Calculated properties

Task: estimate the DD-r2SCANH result for Rb2SnH5F (I4mm, no. 107) (+2.25% [100] uniaxial strain, lateral dimensions fixed).
Answer: computed electronic band gap 4.51 eV

Task: estimate the DFT (r2SCAN) result for AgSeO2F (P21/m, no. 11).
Answer: effective mass of electrons 1.17 m₀

Q: What does DFT-PBEsol give for Cs2KZrOF5 (I4mm)?
A: The computed lowest direct band-gap energy E_dir is 5.063 eV.

Q: What does hybrid DFT (HSE06) give for Ca2Fe2Cu (Immm, no. 71) (remark: not the ground state; doubtful: it relaxed to a cell whose proportions differ from the given one's by over 8%)?
A: The average volume per atom is 22.8 Å^3/atom.

Q: What does hybrid DFT (HSE06) give for theta-Al2O3 (+3.6% uniaxial deformation along [100])?
A: The computed electronic band gap is 6.49 eV.
Measurements on unstrained Al2O3 (θ, C2/m) find a band gap of 7.4 eV.

Q: What does hybrid DFT (HSE06) give for MnVB6 (Cm)?
A: The electronic density of states near the Fermi level (within about 0.2 eV) is 0.120 states/eV per atom, the spin polarization near the Fermi level is 23.98 % and the highest spin magnetic moment among all atomic sites is 2.475 μB.

Task: estimate the DFT-PBEsol result for PdLi4 (Immm, no. 71).
Answer: Debye temperature ΘD from the average sound velocity 279.1 K

Q: What does HSE06+BSE give for MnZr3O8 (R-3m, no. 166) (lattice fixed to that of MnRh3O8)?
A: The Eb (lowest direct exciton) is 1.401 eV.

Task: estimate the DFT-PBEsol result for Ti4V5 (I4/mmm).
Answer: average volume per atom 14.5 Å^3/atom

Task: estimate the evGW0@r2SCAN result for MgHg3S4 (R3m, no. 160) (biaxially strained by +2.4% in the (0001) plane).
Answer: computed electronic band gap 0.70 eV

Q: What does DFT-PBEsol give for Sn3Si3C4Ge2 (P3m1, no. 156) (under an applied pressure of 1 GPa)?
A: The average volume per atom is 16.4 Å^3/atom.

Task: estimate the DFT-PBEsol result for CdHg2Zn2S5 (R3m, no. 160).
Answer: hole eff. mass (directional harmonic avg.) 0.205 m₀